Calculated properties

DFT (LDA) run on In2Sb2Se3Te3 (space group Cm), in the unit cell of Bi2Sb2Se3Te3 (remark: doubtful: the gap is so narrow that the bands may be crossed or inverted) finished: theoretical minimum direct band gap = 0.224 eV
PBE0@PBE run on SnSi2O6 (space group C2), -1.6% (001) biaxial strain finished: theoretical band gap = 6.0 eV
DFT-PBEsol run on K2TaSbO6 (space group Fm-3m), at 9 GPa finished: theoretical minimum direct band gap = 3.164 eV
PET-OMat-S (machine-learned potential) run on In2Sc5N7 (space group I4/mmm), +1.5% uniaxial deformation along [001] finished: strain-induced change in total energy = 1.828 meV per atom, σ (uniaxial, tension positive) = 3.253 GPa
rigid-ion Morse (force field) run on GeSi3O8 (space group P321), -1% (0001) biaxial strain finished: mean atomic volume = 17 Å^3/atom
MACE-MPA-0 (machine-learned potential) run on AlAsO4 (space group I-4) finished: VRH shear modulus G = 17.61 GPa, VRH Young's modulus = 41.57 GPa, C11 = 57.26 GPa, C12 = -13.09 GPa, C13 = 15.99 GPa, C33 = 47.91 GPa
CHGNet 0.3.0 (machine-learned potential) run on ZrNbPb2O6 (space group P4/mmm), +2% (001) biaxial strain finished: mean atomic volume = 15 Å^3/atom
DFT-PBEsol run on Ru2NbTi (space group Fm-3m) (remark: doubtful) finished: electronic density of states near the Fermi level (within about 0.2 eV) = 0.826 states/eV per atom
r2SCAN+D4 run on Cd2SSe (space group P4/mmm), -0.8% uniaxial strain along [001] finished: lowest optical phonon frequency at Γ (imaginary shown as negative) = 41.33 1/cm
WC run on HgCuPb2O4 (space group P4/mmm) (remark: doubtful: it includes the strain energy of another functional's geometry) finished: formation energy from the elements = -0.8 eV atom⁻¹
DFT-PBEsol run on Cr3HfN4 (space group Pm-3m) (remark: not the ground state) finished: mean atomic volume = 10 Å^3/atom
MACE-MPA-0 (machine-learned potential) run on NbRuO4 (space group I-4m2) (remark: without LO-TO splitting) finished: highest-frequency Γ mode without LO–TO splitting = 486 1/cm
SCAN run on TiZrHfSe6 (space group P3m1) (remark: doubtful: it includes the strain energy of another functional's geometry) finished: formation energy from the elements = -1.0 eV atom⁻¹
DFT-PBEsol run on NbCo (space group Pm-3m), -0.5% uniaxial strain along [111] finished: a-axis lattice constant = 3.033 Å, density = 9.033 g/cc, nearest-neighbor distance averaged over all atoms = 2.615 Å, min. Nb–1NN distance = 2.615 Å, longest Nb bond length in the first coordination shell = 2.631 Å, mean transverse strain ε_trans = 0.191 %
rev-vdW-DF2 run on SnHfS2Se2 (space group P3m1), +1% (0001) biaxial strain finished: ε⊥ (normal to the (0001) plane) = -0.617 %
DFT (LDA) run on AlTa (space group P4/mmm) finished: mean atomic volume = 16 Å^3/atom